[PBEsol] TiSb2 (I4/mcm, tetragonal), r²SCAN geometry: mean Fermi velocity = 3.45 ×10⁵ m/s